Calculated properties

RuTa5 (#12) by HSE12s → computed E_g 0.00 eV
NbLiF6 (#225) by SevenNet-l3i5+D3(BJ) (machine-learned potential) → polycrystalline longitudinal sound velocity 4.611 km/s, v_t (polycrystal) 2.731 km/s, Θ_D (elastic) 361.9 K
Pb2Te3 (#166) by PBEsol+SOC → computed E_g 0.00 eV
L11 PdPt by AM05 → average volume per atom 14.6 Å³ per atom
Cu2LuLaO2Se2 (#99), -0.8% uniaxial deformation along [100] by PBEsol → E_strain 0.473 meV/atom, applied uniaxial stress (σ > 0 for tension) -1.155 GPa
Al2ZnNi5 (#65) by SevenNet-l3i5 (machine-learned potential) → average volume per atom 11.7 Å³ per atom
TlK2CsCl4 (#10), under biaxial strain of +2.4% in the (001) plane, other dimensions fixed by HSE06 → computed min. direct gap 5.184 eV, E_strain 4.230 meV/atom, mean biaxial stress (tension positive) 0.756 GPa
Sc2S2O6ClF (#6) by HSEsol → computed E_g 5.26 eV